Computed values

- reactant complex of the gas-phase oxidative addition Ru(C2H5)Cp(CO) + PH3 → RuH(C2H5)(PH2)Cp(CO), singlet: ωB97X-D3(BJ) r(P–H) of the scissile bond 1.42 Å, bond order (Mayer) of the P–H bond broken on going from reactants to products 0.92, Ru-P internuclear distance for the bond formed in going from reactants to products 2.22 Å, Mayer bond index of the Ru-P bond that the reaction creates 0.94, Ru-H internuclear distance for the bond formed in going from reactants to products 3.16 Å, Mayer bond index of the Ru-H bond that the reaction creates 0.03